- HfAl2O5 (amorphous), reaction Hf-O + NH3 → Hf-NH2 + H-O of one molecule with one Hf-O bond, at one 1.96 Å bond picked for a low product, with the attacked Hf bonded to 6 O, and the leaving O to 2 Hf at an angle of 139° to the bond: transition-state theory on r²SCAN+rVV10 (remark: not checked against measurements; a learned potential made the glass; other bonds change too; may be several orders of magnitude too high; the search is unsure in glasses with a metal; leaves out any barrier to the bond's final parting; no tunnelling or back reaction) log10 of the rate per bond in s⁻¹ (in equilibrium with the gas at 1 bar, 25 °C) -27.2
- CaMgSi2O6 (amorphous), reaction Ca-O + H2 → Ca-H + H-O of one molecule with one Ca-O bond, at one 2.45 Å bond picked for a low product, with the attacked Ca bonded to 5 O, and the leaving O to 1 Si, 1 Mg and 1 Ca at angles of 98° and 137° to the bond: transition-state theory on r²SCAN+rVV10 (remark: not checked against measurements; a learned potential made the glass; other bonds change too; the search is unsure in glasses with a metal; no tunnelling or back reaction) log10 of the rate per bond in s⁻¹ (in equilibrium with the gas at 1 bar, 400 °C) -3.1, log10 of the rate per bond in s⁻¹ (in equilibrium with the gas at 1 bar, 900 °C) 0.9
- TiSi2O6 (amorphous), reaction Ti-O + NH3 → Ti-NH2 + H-O of one molecule with one Ti-O bond, at one 1.93 Å bond picked as typical, with the attacked Ti bonded to 5 O, and the leaving O to 3 Ti at angles of 92° and 128° to the bond: transition-state theory on r²SCAN+rVV10 (remark: not checked against measurements; a learned potential made the glass; other bonds change too; may be several orders of magnitude too high; the search is unsure in glasses with a metal; no tunnelling or back reaction) log10 of the rate per bond in s⁻¹ (in equilibrium with the gas at 1 bar, 25 °C) -23.1